| compound | case | functional | remark | desorption rate constant at 200 °C, log10(k/s⁻¹) | desorption rate constant at 300 °C, log10(k/s⁻¹) | desorption rate constant at 400 °C, log10(k/s⁻¹) |
|---|---|---|---|---|---|---|
| PH3 on Al-terminated Ni2Al3(10-11) | - | detailed balance with unit sticking on optB88-vdW//rev-vdW-DF2 | the same calculation in rev-vdW-DF2 missed its lab check on binding energies | 8.0 | 9.2 | 10.0 |
| CHCCHCCO* on Rh(100) | - | detailed balance with unit sticking on RPBE//rev-vdW-DF2 | the same calculation in rev-vdW-DF2 missed its lab check on binding energies | -25.0 | -17.1 | -11.6 |
| CH3NH2 on the θ-CuAl2(101) surface terminated by Al and Cu | - | detailed balance with unit sticking on r2SCAN+rVV10//rev-vdW-DF2 | the same calculation in rev-vdW-DF2 missed its lab check on binding energies | 4.2 | 6.2 | 7.6 |
| Al(Me-amd)(C2H5)2 on the Al/Ru-terminated RuAl(110) surface | Me-amd: N,N'-dimethylacetamidinate | detailed balance with unit sticking on r2SCAN+rVV10//rev-vdW-DF2 | the same calculation in rev-vdW-DF2 missed its lab check on binding energies; the slab's lower magnetic state isn't used | -7.5 | -2.4 | 1.2 |